hexagonal Zr₂V₃Ru [P6₃/mmc, No. 194], (112̄2) surface plane by r2SCAN → surface energy 2.38 J/m2
tetragonal La₄Bi₂Te [I4̄2d, No. 122], (213) surface plane by r2SCAN → surface energy 0.81 J/m2
LiPbI3 [R-3], (0001) surface by r2SCAN → surface energy 0.00 J/m2
triclinic Hg₃Cd₈CrTe₁₂ [P1, No. 1], (100) surface plane by r2SCAN → surface energy 0.34 J/m2